Simulation summary

## tetragonal Ga₄SbSe₃ (I4/mmm, #139)
r²SCAN results
elastic constant C33: 118.5 GPa
elastic constant C44: 29.52 GPa
ν (Hill average): 0.297
isotropic aggregate VP: 4.185 km s⁻¹
polycrystalline shear wave velocity: 2.250 km s⁻¹
Debye temperature from elastic wave velocities: 269.9 K

## rhombohedral rubidium yttrium bismuth hydride (RbYBiH) (R3m, #160)
PBEsol results
elastic constant C33: 25.71 GPa
elastic constant C44: 6.16 GPa
ν (Hill average): 0.340
isotropic aggregate VP: 2.356 km s⁻¹
polycrystalline shear wave velocity: 1.161 km s⁻¹
Debye temperature from elastic wave velocities: 117.5 K

## COTe (R3m)
HSE06+D3(BJ) results
elastic constant C33: 33.88 GPa
elastic constant C44: 3.34 GPa
ν (Hill average): 0.234

## tetragonal cadmium lead selenide (CdPb₄Se₅) (I4/mmm, #139), lattice parameters set to CdSn₄Se₅ values
r²SCAN results
elastic constant C33: 154.8 GPa
elastic constant C44: 13.76 GPa
ν (Hill average): 0.306
isotropic aggregate VP: 3.553 km s⁻¹
polycrystalline shear wave velocity: 1.877 km s⁻¹
Debye temperature from elastic wave velocities: 208.9 K

## tetragonal La₂Rh₄PdBi₃ intermetallic (P-4m2, #115)
PBEsol results
elastic constant C33: 149.3 GPa
elastic constant C44: 31.18 GPa
ν (Hill average): 0.387
isotropic aggregate VP: 3.683 km s⁻¹
polycrystalline shear wave velocity: 1.583 km s⁻¹
Debye temperature from elastic wave velocities: 191.4 K

## trigonal GaAl₄BAs₆ (P3m1, #156)
r²SCAN results
elastic constant C33: 174.4 GPa
elastic constant C44: 43.27 GPa
ν (Hill average): 0.252
empirical Vickers hardness estimate: 7.186 GPa
isotropic aggregate VP: 5.894 km s⁻¹
polycrystalline shear wave velocity: 3.396 km s⁻¹

## tetragonal Ta₂TiMo₅ intermetallic (I4/mmm, #139)
PBEsol results
elastic constant C33: 409.1 GPa
elastic constant C44: 68.05 GPa
ν (Hill average): 0.342
isotropic aggregate VP: 5.513 km s⁻¹
polycrystalline shear wave velocity: 2.703 km s⁻¹
Debye temperature from elastic wave velocities: 360.3 K

## trigonal TiWMn₄ intermetallic (P-3m1, #164)
r²SCAN results
elastic constant C33: 438.6 GPa
elastic constant C44: 80.24 GPa
ν (Hill average): 0.361
isotropic aggregate VP: 6.201 km s⁻¹
polycrystalline shear wave velocity: 2.895 km s⁻¹
Debye temperature from elastic wave velocities: 421.1 K

## trigonal Zr₄Si₂CN (P-3m1, #164)
PBEsol results
elastic constant C33: 298.3 GPa
elastic constant C44: 134.2 GPa
ν (Hill average): 0.250
isotropic aggregate VP: 7.132 km s⁻¹
polycrystalline shear wave velocity: 4.117 km s⁻¹
Debye temperature from elastic wave velocities: 546.4 K

## rhombohedral potassium lutetium telluride (KLuTe₂) (R-3m, #166)
PBEsol results
elastic constant C33: 50.51 GPa
elastic constant C44: 20.92 GPa
ν (Hill average): 0.241
isotropic aggregate VP: 3.120 km s⁻¹
polycrystalline shear wave velocity: 1.823 km s⁻¹
Debye temperature from elastic wave velocities: 187.3 K

## rhombohedral yttrium arsenide (Y₃As₂) (R-3m, #166)
LDA results
elastic constant C33: 113.0 GPa
elastic constant C44: 18.15 GPa
ν (Hill average): 0.318
isotropic aggregate VP: 4.295 km s⁻¹
polycrystalline shear wave velocity: 2.219 km s⁻¹
Debye temperature from elastic wave velocities: 249.7 K

## tetragonal hafnium zirconium germanide (Hf₂ZrGe₂) (P4/mbm, #127), lattice parameters set to Hf₂VGe₂ values
PBEsol results
elastic constant C33: 268.8 GPa
elastic constant C44: 131.3 GPa
ν (Hill average): 0.265
isotropic aggregate VP: 5.543 km s⁻¹
polycrystalline shear wave velocity: 3.137 km s⁻¹
Debye temperature from elastic wave velocities: 405.2 K